First-principles data

Task: estimate the LDA result for SiSn in Pmma.
Answer: ΔHf 0.33 eV atom⁻¹

Q: What does GGA-PBEsol give for Pb3HgS2Se2 in No. 8 (remark: doubtful: it includes the strain energy of another functional's geometry)?
A: The ΔHf is -0.32 eV atom⁻¹.

Q: What does LDA give for HfTi2O6 in C2 (remark: doubtful: it includes the strain energy of another functional's geometry)?
A: The ΔHf is -3.24 eV atom⁻¹.

Task: estimate the GGA-PBE result for Hf2Zr2VN5 in R-3m (remark: doubtful: it includes the strain energy of another functional's geometry).
Answer: ΔHf -1.58 eV atom⁻¹

Task: estimate the GGA-PBEsol result for potassium hexabromoselenate(IV) in No. 225.
Answer: ΔHf -1.06 eV atom⁻¹

Q: What does WC give for TaZr2N3 in I4/mmm (remark: doubtful: it includes the strain energy of another functional's geometry)?
A: The ΔHf is -1.85 eV atom⁻¹.

Q: What does PET-MAD-S 1.6 (machine-learned potential) give for CaZn2PAs in No. 10?
A: The ΔHf is -0.50 eV atom⁻¹.

Q: What does GGA-PBEsol give for Au2CuSn3 intermetallic in No. 167?
A: The ΔHf is -0.16 eV atom⁻¹.

Q: What does GGA-PBEsol give for BaPbZr2O6 (barium lead zirconium oxide) in No. 25?
A: The ΔHf is -2.97 eV atom⁻¹.

Q: What does r²SCAN give for moissanite-6H (carborundum) (P63mc symmetry prior to optimization)?
A: The ΔHf is -0.36 eV atom⁻¹.
Experimentally, it has a formation enthalpy of -65.2 kJ/mol, or -0.338 eV/atom (6H, 298 K).

Q: What does PET-OMAD-S (machine-learned potential) give for HfMoN2 (hafnium molybdenum nitride) in No. 187?
A: The ΔHf is -1.10 eV atom⁻¹.

Q: What does GGA-PBE give for PbLi2Sn intermetallic in No. 225?
A: The ΔHf is -0.30 eV atom⁻¹.

Q: What does MACE-MPA-0 (machine-learned potential) give for InGa3AlPAs4 in No. 8?
A: The ΔHf is -0.36 eV atom⁻¹.

Task: estimate the r²SCAN result for LuMg3 intermetallic in No. 221 (remark: doubtful: it includes the strain energy of another functional's geometry).
Answer: ΔHf -0.02 eV atom⁻¹

Task: estimate the GGA-PBEsol result for CaCdMnO4 (calcium cadmium manganese oxide) in No. 107.
Answer: ΔHf -1.94 eV atom⁻¹

Q: What does PET-MAD-S 1.6 (machine-learned potential) give for Ga6AsSb5 in No. 8?
A: The ΔHf is -0.26 eV atom⁻¹.